First-principles data

1. NbTiGe (space group I4/mmm): vdW-DF-cx E$_{form}$ -0.57 eV atom⁻¹
2. CsK$_{2}$OCl (space group P4/mbm): SevenNet-l3i5 (machine-learned potential) bulk modulus B$_{0}$ 16 GPa